Simulation summary

When Hf5Ru3 (space group P4/mmm) (on the lattice of Ti5Ru3) is calculated with PBEsol, the incompressibility is 347 GPa.

When VNi5As (space group P4/mmm) is calculated with LDA, the incompressibility is 216 GPa.

We ran rVV10 on C8H6I4 (space group #2) and found that its incompressibility is 14 GPa.

When PbSc4Te3 (space group #221) is calculated with r2SCAN, the incompressibility is 67 GPa.

When MgO6Sc2Sn (space group #187) is calculated with SevenNet-0 (machine-learned potential), the incompressibility is 150 GPa.

We ran PBEsol on La2Pt8NiPd (space group P6/mmm) and found that its incompressibility is 196 GPa.

When MnAu4CuGa2 (space group P4/mmm) is calculated with PET-OMat-S (machine-learned potential) (remark: not the ground state), the incompressibility is 109 GPa.

When InAl4P2As3 (space group I-4m2) is calculated with HSE06, the incompressibility is 78 GPa.

When Ge2Mg (space group #139) is calculated with r2SCAN, the incompressibility is 57 GPa.

We ran PET-OMat-S (machine-learned potential) on SrAg3Ga2 (space group P6/mmm) and found that its incompressibility is 58 GPa.

When Cd2Cu3Ni3 (space group #47) (lattice fixed to that of Pt3Ni3Cd2) is calculated with PBEsol, the incompressibility is 86 GPa.

We ran r2SCAN on CoLi7 (space group #225) (remark: not the ground state; doubtful) and found that its incompressibility is 18 GPa.

When In3Al2P4Sb (space group R3m) is calculated with SevenNet-l3i5 (machine-learned potential), the incompressibility is 62 GPa.

When Co2Fe5Mn (space group #47) is calculated with MACE-MPA-0 (machine-learned potential), the incompressibility is 186 GPa.

When Xe (space group #194) is calculated with HSE06+D3, the incompressibility is 2 GPa. In the lab, it shows a bulk modulus of 4.3 GPa (hcp, high-pressure phase).

When Ni2Pd9Te (space group #123) is calculated with MACE-MPA-0 (machine-learned potential), the incompressibility is 145 GPa.

When Br3CsYb (space group #221) is calculated with PBEsol, the incompressibility is 26 GPa.

When LaMg2Rh (space group #63) is calculated with PET-MAD-S 1.6 (machine-learned potential), the incompressibility is 49 GPa.

When AsC4Nb6P3Ti2 (space group #8) is calculated with SevenNet-0 (machine-learned potential), the incompressibility is 190 GPa.

When Pb6Se5Te (space group #164) is calculated with PET-OMAD-S (machine-learned potential), the incompressibility is 46 GPa.

We ran PBEsol on Ta2PtSi2 (space group Immm) and found that its incompressibility is 236 GPa.

We ran PBEsol on Ni2Se4Si (space group #227) and found that its incompressibility is 92 GPa.

We ran SevenNet-0 (machine-learned potential) on La4MnPdN4 (space group Cmmm) and found that its incompressibility is 102 GPa.

We ran EAM (force field) on Co4Cu5Ni (space group #10) and found that its incompressibility is 146 GPa.

We ran SOGGA on TiCu2Al (space group Fm-3m) and found that its incompressibility is 152 GPa.

We ran PBEsol on K9NTe3 (space group #221) and found that its incompressibility is 16 GPa.

When FeMnO7Sr3 (space group #63) is calculated with PBEsol (remark: not the ground state), the incompressibility is 136 GPa.

We ran HSE06 on Ga2Pt2Zn (space group #164) and found that its incompressibility is 149 GPa.

When Mg5Sn3 (space group P4/mmm) is calculated with r2SCAN, the incompressibility is 47 GPa.

We ran MACE-MPA-0 (machine-learned potential) on Mo4Ti3 (space group #139) and found that its incompressibility is 183 GPa.

We ran PET-OMat-S (machine-learned potential) on C2N2VW3 (space group #156) and found that its incompressibility is 354 GPa.

We ran r2SCAN on SrCoIn (space group Pnma) (on the lattice of SrIrIn) and found that its incompressibility is 44 GPa.